When a neutral Te vacancy (VTe) (site 2 of 2) in a sheet of ordered MoSe$_{1.6}$Te$_{0.4}$ (30 atoms/cell) is calculated with DFT-LDA (remark: doubtful), the CBM depth below vacuum is 4.51 eV. When Ca replacing Sr (CaSr) in antiperovskite Sr$_3$SnO (1 of 24 replaced) is calculated with GGA-PBEsol, the substitution energy E$_{sub}$ is -0.09 eV. When the Co-Pd compound CoPd$_2$ (#12) is calculated with HSE03, the average DOS within approximately ±0.2 eV of the Fermi level is 0.320 states/eV per atom, the spin polarization near the Fermi level is -35.25 % and the maximum spin magnetic moment on a single atom is 2.424 Bohr magnetons. We ran GGA-PBEsol on the (11$\bar{2}$0) facet of hafnium zirconium nitride (HfZr$_2$N) (#166) (film thickness 6.4 Å) and found that its γ$_{surf}$ is 2.11 J/m². We ran r²SCAN on the Sc-Pt-In compound ScPt$_2$In (#123) and found that its cell volume per atom is 17.6 Å^3/atom. We ran r²SCAN on a neutral N interstitial (N$_{\mathrm{i}}$) in Sr-Pd compound SrPd$_{12}$ (#71) (26 atoms/cell) and found that its largest atomic shift in the host crystal is 0.082 angstrom. When the Sr-Cu-In-Sn compound Sr$_2$Cu$_3$InSn$_4$ (#21) is calculated with HSE, the average DOS within approximately ±0.4 eV of the Fermi level is 0.234 states/eV per atom. We ran r2SCAN+D3(BJ)-ATM on P replacing As (PAs) in ruthenium palladium arsenide (RuPdAs) (#216) (1 of 16 replaced) and found that its average DOS within approximately ±0.4 eV of the Fermi level is 0.468 states/eV per atom.